First-principles data

Formula & Space group & Functional & Remark & Calculated band gap [eV] \\
\hline
MoNiAl & P-6m2 & SCAN+rVV10 & - & 0.00 \\
CoMnO$_3$ & R3, no. 146 & rVV10+U & doubtful: the result may owe much to the strain of another method's geometry & 0.00 \\